With MS1, we obtain for ZrMoSi₄C₆ [Pmm2] a density of states within about 0.4 eV of the Fermi level of 0.186 states/eV per atom.

Calculations on Cu₂In [Cmcm] with DFT-LDA yield a density of states within about 0.2 eV of the Fermi level of 0.271 states/eV per atom.

Calculations on IrPtAl2 [P4/mmm] with hybrid DFT (HSE06) yield a formation energy of -1.12 eV per atom.

Calculations on ReFe₂In [Fm-3m] with WC yield a density of states within about 0.2 eV of the Fermi level of 1.128 states/eV per atom, a mean Fermi velocity of 2.060 10⁵ m/s, a spin polarisation near the Fermi level of 33.82 % and a largest spin moment on one atom of 1.092 μB.

With DFT (PBEsol), we obtain for PdNi₂Ga [P4/mmm] a density of states within about 0.2 eV of the Fermi level of 0.906 states/eV per atom, a mean Fermi velocity of 2.549 10⁵ m/s, a spin polarisation near the Fermi level of -42.15 %, a shear modulus (Hill average) of 75.79 GPa, a Young's modulus (Hill average) of 201.6 GPa and an elastic constant C11 of 255.9 GPa.

Calculations on Sn₂Ge₂STe₃ [R3m] with PET-OMat-S (machine-learned potential) yield a volume of 28.9 Å³ per atom.

Calculations on 2H-WSe₂ (+1.8% [11-20]/[0001] shear strain) with r²SCAN+D3(BJ) yield an energy relative to the unstrained cell of 0.359 meV/atom and a shear stress of 0.309 GPa.

Calculations on Mg₂Sc₂Pd [I4/mmm] with OFR2 yield a volume of 20.7 Å³ per atom.

Calculations on AgGa3As2S2 [P-4m2] (on the lattice of AgGa3As2Se2) with BLYP (remark: without LO-TO splitting) yield a highest zone-center phonon of 273 cm⁻¹.

Calculations on AgAlTe₂ [R-3m] with DFT (r2SCAN) yield a formation energy of -0.26 eV per atom.

With OFR2, we obtain for Sc₂CS [I-42d] an electron effective mass of 0.50 electron masses.

Calculations on Y₂AgCu₃ [P4mm] with DFT (r2SCAN) yield a resistivity times mean free path, ρλ (along c) of 24.33 10⁻¹⁶ Ω m².